First-principles data

DFT (r2SCAN) gives Ca₂GaP₃Pt₇ (I4̄m2) a mean net atomic charge of Ca from Bader analysis of 1.44 e, a mean net atomic charge of Pt from Bader analysis of -0.50 e, a mean net atomic charge of Ga from Bader analysis of 0.95 e and a mean net atomic charge of P from Bader analysis of -0.11 e.
r2SCAN+rVV10 shifted to the HSE06 gap gives GeTe₄V (Cmc2₁) a theoretical absorption onset relative to the band gap of 0.14 eV, an optical absorption edge at 10 μm⁻¹ (direct transitions only) of 1.44 eV, a 589 nm absorption coefficient due to k-conserving transitions of 35 per μm and an ideal solar cell efficiency η (thickness L = 0.5 μm, direct absorption) of 21.0 %.